With rev-vdW-DF2//r²SCAN+rVV10, we obtain for the reaction HCl(g) → Cl(surface) + 1/2 H2(g) on rearranged form of bare C54-TiSi2(001), after adsorbing 7.7 Cl per nm² (1.57 nm² cell) (remark: not checked against measurements; a rebuilt layer, which a real surface needn't reach) a cumulative average reaction energy up to this coverage, starting from zero of -1.48 eV. With transition-state theory on r²SCAN+rVV10, we obtain for the reaction OH* + nPrCOOH → C4H7O2* + H2O (nPrCOOH = butanoic acid) on amorphous Al2O3 with 7.2 OH per nm² (1.11 nm² cell, gas at 10 Pa) (remark: this method missed its lab check on sticking probabilities; one patch of a glass that a learned potential made; the slab has a lower form; with estimated vibrations) an Arrhenius activation energy E<sub>a</sub> with the adsorbed state as initial state, T = 250 °C of 0.56 eV, a log10 of the prefactor of the reaction from the adsorbed state in s⁻¹ at 250 °C of 12.8, a log k (base 10, k in s⁻¹) for the surface reaction from the adsorbed state at 250 °C of 7.4, a log10(k_−1/s⁻¹) for the reverse step at 250 °C of 11.3 and a log10 of the probability of reaction per gas-surface collision at 250 °C of 0.0. Calculations on the first transition state in the aqueous cleavage of the Si-C bond of Si(OH)3-C(SiH3)3 (a cluster model of SiC or SiCO) by HF (3 further explicit waters, etchant at 1 mol/L, associative path; at this point: Si-F forms) with B3LYP-D4/C-PCM yield a Si(central)–C(leaving) bond length of 1.909 Å, a magnitude of the imaginary vibrational frequency of 163 1/cm, an interatomic distance r(Si-F) for the developing bond of 2.114 Å and a forming bond–leaving group bond angle of 180 deg. Calculations on one N atom replacing one O atom in amorphous In-Zn oxide (In:Zn atomic ratio 2:1) (mean value over the sites) with DD-PBE0 (remark: a learned potential made the glass; not checked against measurements, and a related check on crystals missed; a single hole may be bound too weakly) yield a (+/0) defect level below the bottom of the conduction band of 0.37 eV, a (0/-) defect level below the bottom of the conduction band of 0.65 eV, a (+/0) defect level above the top of the valence band of 2.17 eV and a (0/-) defect level above the top of the valence band of 1.90 eV.